First-principles data

AuSnSb2 (Cmmm) was studied in HSE06, where its formation energy from the elements equals 0.02 eV atom⁻¹.
Within PBEsol, AlGa2PO7 (Cm) is found to have a formation energy from the elements of -2.32 eV atom⁻¹.
Within PBEsol, LuCuIn3 (I4mm, tetragonal) is found to have a formation energy from the elements of -0.16 eV atom⁻¹.
Within TM, Ti2AlC MAX phase is found to have a formation energy from the elements of -0.77 eV atom⁻¹.
Li2ZnSnSe2Te2 (C2) was studied in r2SCAN+rVV10, where its formation energy from the elements equals -0.77 eV atom⁻¹.
Lu5YO9 (P31m, trigonal) was studied in OFR2, where its formation energy from the elements equals -3.61 eV atom⁻¹.
LiGaS2 (I-42d, tetragonal) was studied in LDA, where its formation energy from the elements equals -1.11 eV atom⁻¹.
BaPdCuGa (R3m, rhombohedral) was studied in PET-OMat-S (machine-learned potential), where its formation energy from the elements equals -0.45 eV atom⁻¹.
Within HSE06, In3P2As (P3m1) (remark: doubtful: it includes the strain energy of another functional's geometry) is found to have a formation energy from the elements of -0.34 eV atom⁻¹.
Ta4AlGe (I422) was studied in LDA (remark: doubtful: it includes the strain energy of another functional's geometry), where its formation energy from the elements equals -0.26 eV atom⁻¹.
Within PET-MAD-S 1.6 (machine-learned potential), BaSrAg2Te2F2 (P4mm, tetragonal) is found to have a formation energy from the elements of -2.20 eV atom⁻¹.
InGa3As3N (Pm, monoclinic) was studied in LDA (remark: doubtful: it includes the strain energy of another functional's geometry), where its formation energy from the elements equals -0.26 eV atom⁻¹.